Crystal & Functional & Remark & Result \\
\hline
SiYAlOxNy glass (Si:Y:Al = 77:14:9, O:N = 64:36) & a learned potential & - & density 3.037 g/cm^3; number density (ρ_N) 77.99 atoms/nm³; ⟨CN_cation⟩ 4.338 \\
Ge5Se10Te85 glass & r²SCAN+rVV10 & a learned potential made the glass & density 5.582 g/cm^3; elastic modulus (E) 18.4 GPa; average coordination number Z 2.34; avg. bond length 2.776 Å; energy of formation ΔE_f 0.0993 eV/atom \\
amorphous Sb51Se49 & DFT-r2SCAN & a learned potential made the glass & static dielectric constant 35.1 \\
Ti0.59Zr0.22Bi0.19O1.905 glass & r²SCAN+rVV10 & a learned potential made the glass & density 5.332 g/cm^3; elastic modulus (E) 98.9 GPa; ⟨CN_cation⟩ 5.86; avg. bond length 2.060 Å; energy of formation ΔE_f -3.07 eV/atom \\
As29Se27Te44 glass & r²SCAN+rVV10 & a learned potential made the glass & density 5.102 g/cm^3; elastic modulus (E) 17.1 GPa; average coordination number Z 2.33; avg. bond length 2.591 Å; energy of formation ΔE_f 0.0551 eV/atom \\
HfAlYOxNy glass (Hf:Al:Y = 69:17:14, O:N = 50:50) & r²SCAN+rVV10 & a learned potential made the glass & density 8.429 g/cm^3; elastic modulus (E) 163 GPa; ⟨CN_cation⟩ 5.58; avg. bond length 2.135 Å; energy of formation ΔE_f -2.64 eV/atom \\
Si0.57La0.37Ge0.06O1.815 glass & r²SCAN with HSE06's shift & a learned potential made the glass & n (λ = 633 nm) 1.744 \\
Si–H glass (64 at.% Si and 36 at.% H, 1.989 g/cc) & r²SCAN+rVV10 & a learned potential made the glass & elastic modulus (E) 66.4 GPa; average coordination number Z 3.99; avg. bond length 2.339 Å; energy of formation ΔE_f 0.202 eV/atom; scalar pressure 2.1 GPa \\